When SrIn2Si2 (space group I4/mmm) is calculated with DFT-r2SCAN, the electronic density of states near the Fermi level (within about 0.2 eV) is 0.384 states/eV per atom.

We ran DFT-PBE on YMn2Ge2C (space group P4/mmm) (at the lattice parameters of LaMn2Ge2C) and found that its electronic density of states near the Fermi level (within about 0.2 eV) is 0.693 states/eV per atom, its degree of spin polarisation around EF is -11.58 % and its maximum local spin moment is 0.915 Bohr magnetons.

When a two-dimensional structure of GeGa2Te4 is calculated with DFT (LDA), the electronic density of states near the Fermi level (within about 0.2 eV) is 0.226 states/eV per atom.

We ran DFT-r2SCAN on B2 AuZn (-3.6% isotropic strain within the (001) plane) and found that its electronic density of states near the Fermi level (within about 0.2 eV) is 0.227 states/eV per atom, its ⟨vF⟩ is 15.81 10⁵ m/s and its average in-plane stress (σxx + σyy)/2 (tensile > 0) is -0.370 GPa.

When delta′-NbN (space group P63/mmc) is calculated with DFT-PBE, the electronic density of states near the Fermi level (within about 0.2 eV) is 0.205 states/eV per atom, the ⟨vF⟩ is 4.462 10⁵ m/s and the E − E(WC-type) is 22.67 meV/atom.

We ran DFT-PBEsol on a two-dimensional structure of VGe2As (both in-plane lattice constants changed by +0.5%) and found that its electronic density of states near the Fermi level (within about 0.2 eV) is 0.414 states/eV per atom, its strain energy per atom is 0.199 meV/atom and its mean in-plane stress (σxx + σyy)/2 (negative in compression) is 0.295 N/m.

When a sheet of ZrSeTe is calculated with DFT (LDA), the electronic density of states near the Fermi level (within about 0.2 eV) is 0.257 states/eV per atom.

We ran DFT-r2SCAN on Ag2Cu3NiSi2 (space group R3m) (at 3 GPa) and found that its electronic density of states near the Fermi level (within about 0.2 eV) is 0.308 states/eV per atom.

When Zr3TiN4 (space group R-3m) ([1-100], [0001] shear strain component = +5.4%) is calculated with DFT (LDA), the electronic density of states near the Fermi level (within about 0.2 eV) is 0.355 states/eV per atom.

We ran DFT-PBE on MnRh (space group Pm-3m) and found that its electronic density of states near the Fermi level (within about 0.2 eV) is 0.818 states/eV per atom, its degree of spin polarisation around EF is 79.68 %, its arithmetic mean of the Voigt and Reuss shear moduli is 85.90 GPa, its aggregate Young's modulus Y (VRH) is 223.0 GPa, its elastic stiffness constant C11 is 266.3 GPa and its elastic stiffness constant C12 is 142.5 GPa.

We ran revPBE on MoCrSi2 (space group P21) (-1.6% isotropic strain within the (001) plane) and found that its electronic density of states near the Fermi level (within about 0.2 eV) is 0.864 states/eV per atom and its degree of spin polarisation around EF is 7.72 %.

We ran WC on Nb (columbium) (space group Fm-3m) and found that its electronic density of states near the Fermi level (within about 0.2 eV) is 1.507 states/eV per atom and its ⟨vF⟩ is 5.005 10⁵ m/s.

When TaNbMo2 (space group P2/m) (under uniaxial strain of +2.4% in the [100] direction) is calculated with DFT-PBEsol, the electronic density of states near the Fermi level (within about 0.2 eV) is 0.647 states/eV per atom, the ⟨vF⟩ is 6.182 10⁵ m/s, the strain energy per atom is 3.793 meV/atom and the uniaxial normal stress (compression negative) is 3.443 GPa.

When PdAuSn8 (space group C222) (+1.5% isotropic strain within the (100) plane) is calculated with WC (remark: doubtful), the electronic density of states near the Fermi level (within about 0.2 eV) is 0.427 states/eV per atom.

When W2C (tungsten hemicarbide) (space group P-3m1) (at the lattice parameters of Ta2C) is calculated with DFT-PBEsol, the electronic density of states near the Fermi level (within about 0.2 eV) is 0.550 states/eV per atom and the ⟨vF⟩ is 6.180 10⁵ m/s.

When MoReSe4 (space group P-6m2) is calculated with rVV10 (remark: doubtful), the electronic density of states near the Fermi level (within about 0.2 eV) is 0.581 states/eV per atom and the maximum local spin moment is 0.536 Bohr magnetons.